Computed values

| crystal | symmetry | system | theory | shear modulus of elasticity [GPa] | Young modulus [GPa] |
|---|---|---|---|---|---|
| intermetallic HfGa3 | I4/mmm | - | r2SCAN | 74.5 | 183 |
| pyrite-type MgTe2 | Pa-3 | - | r2SCAN | 25 | 63 |
| NaSbP2S6 | P21 | - | r2SCAN | 10 | 24 |
| intermetallic Hf3NbCo8 | R3m | - | r2SCAN | 87 | 227 |
| intermetallic Mg7Ga | P-6m2 | - | r2SCAN | 21 | 55 |
| hafnium titanium nitride (HfTi2N2) | Immm | - | r2SCAN | 141 | 347 |
| MoP | P-6m2 | - | r2SCAN | 146.3 | 362 |
| Ba3Mn2O8 | R-3m | - | r2SCAN | 35 | 91 |
| CeHfF7 | P21 | - | r2SCAN+rVV10 | 23 | 55 |
| Mg6Se5S | C2/m | - | r2SCAN+rVV10 | 49 | 120 |
| lithium tin sulfide (LiSnS2) | R-3m | - | r2SCAN+rVV10 | 33.8 | 84 |
| Cs3OBr | P6_3/mmc | - | r2SCAN+rVV10 | 5 | 14 |
| Bi2LaO4Br | P4/mmm | - | r2SCAN | 34 | 88 |
| calcium molybdenum oxide (Ca3Mo2O7) | Cmc2_1 | - | r2SCAN | 67 | 177 |
| Li2Rb2SiO4 | P-1 | - | r2SCAN | 26 | 67 |
| lanthanum vanadium germanide (LaVGe3) | P6_3/mmc | - | PBEsol | 77 | 188 |
| strontium copper nickel nitride (Sr2CuNiN2) | P2_1/m | - | r2SCAN | 37 | 96 |
| VCu3Se2S2 | Cmm2 | - | r2SCAN | 26 | 65 |
| intermetallic Fe3Co3Ga2 | Pmmm | - | r2SCAN | 84 | 218 |
| intermetallic ScCu3Ga2 | P6/mmm | - | r2SCAN | 53 | 138 |
| intermetallic MnCo4Ga5 | P4/mmm | - | r2SCAN | 75 | 194 |
| LiO8 | R-3m | - | r2SCAN | 11 | 28 |
| iron aluminum germanide (FeAlGe) | Fddd | - | r2SCAN | 63 | 159 |
| intermetallic V3Mn4Al | Pmmm | no spin | r2SCAN | 118 | 304 |
| NdNiC2 | Amm2 | - | r2SCAN | 94 | 235 |
| intermetallic Ti3MoIr2 | Cmmm | - | r2SCAN | 108 | 279 |
| LiGaGe-type ZnLiSb | - | - | r2SCAN | 32 | 78 |
| CsLuCdTe3 | Cmcm | - | r2SCAN | 13 | 32 |
| Ba2NF | R-3m | - | r2SCAN+rVV10 | 27 | 69 |
| potassium manganese oxide (K2Mn3O7) | P-1 | - | r2SCAN | 36 | 95 |
| intermetallic Sc5Co | C2/m | - | r2SCAN | 38 | 95 |
| strontium bismuth oxide (Sr4Bi2O) | I4/mmm | - | r2SCAN+rVV10 | 29.5 | 72.1 |